Computed values

PET-MAD-S 1.6 (machine-learned potential) gives Nb3C2 (P4/mbm) a bulk elastic modulus of 229 GPa.
HSE06 predicts that Sr2CdZnO2Se2 (P3m1, #156) has a bulk elastic modulus of 57 GPa.
r²SCAN predicts that CoB (Pnma, #62) has a bulk elastic modulus of 326 GPa.
PET-OMat-S (machine-learned potential) gives TiMo2Si3C6 (P3m1, #156) a bulk elastic modulus of 196 GPa.
EAM (force field) predicts that Ni5Pt3 (I-4m2, #119) has a bulk elastic modulus of 206 GPa.
r²SCAN gives Yb2CN2Cl2 (C2/m) a bulk elastic modulus of 65 GPa.
PET-OMat-S (machine-learned potential) predicts that MnIrNiAl (Pmmm, #47) has a bulk elastic modulus of 184 GPa.
r²SCAN+D3(BJ) predicts that HfTeSe4 (C2/m, #12) has a bulk elastic modulus of 32 GPa.